Calculated properties

When Y2Sc2O [#123] (P = 2 GPa) is calculated with r2SCAN, the (V − V_0)/V_0 is -2.811 %.
When Ni3Sb [#194] (P = 20 GPa) is calculated with r2SCAN, the (V − V_0)/V_0 is -8.316 %.
We ran r2SCAN on Y7LuC3N [R3m] (at 4.5 GPa) and found that its (V − V_0)/V_0 is -5.449 %.
When Mg2Y3 [P4/mmm] (at 1.5 GPa) is calculated with r2SCAN, the (V − V_0)/V_0 is -3.298 %.
We ran HSE06+D3 on elemental nitrogen [#12] (P = 1 GPa) and found that its (V − V_0)/V_0 is -14.18 %.
When MgPb4SSe4 [#87] (P = 1.5 GPa) is calculated with HSE06, the (V − V_0)/V_0 is -2.729 %.
When HfPt2S2Se4 [#156] (P = 0.5 GPa) is calculated with HSE06+D3, the (V − V_0)/V_0 is -2.240 %.
When ReF6 [R-3] (at 2 GPa) is calculated with r2SCAN+D3(BJ), the (V − V_0)/V_0 is -10.30 %.
We ran r2SCAN on WPd2NiGe2 [#115] (P = 6 GPa) and found that its (V − V_0)/V_0 is -3.085 %.
We ran r2SCAN on NiCu4 [P42/m] (at 12 GPa) and found that its (V − V_0)/V_0 is -5.737 %.
When Sr4Hf3O10 [#139] (P = 5 GPa) is calculated with r2SCAN, the (V − V_0)/V_0 is -2.938 %.
We ran HSE06+D3 on Bi2OS2 [#129] (P = 2 GPa) and found that its (V − V_0)/V_0 is -2.856 %.